First-principles data

(111)-oriented polar orthorhombic Hf$_{0.5}$Zr$_{0.5}$O$_2$ (space group Pca2_1) between short-circuited (0001)-oriented ruthenium electrodes, 6 cation planes thick, ordered alloy, hcp Ru strained to fit the film, abrupt single-domain model, polarization counted from cubic fluorite, polarized from bottom to top, with one added O atom just under cation plane 3 from the bottom (by its place in the cubic fluorite), one per 45 Å², neutral cell
functional: LDA on r2SCAN+rVV10 geometries
remark: not checked against measurements; the defect may be spread over several sites; includes a change in the film far from the defect; includes a slide or shear of the stack; includes the electrode's rearranging
formation energy of the inserted oxygen atom relative to O$_2$ at 0 K, uncorrected: -2.19 eV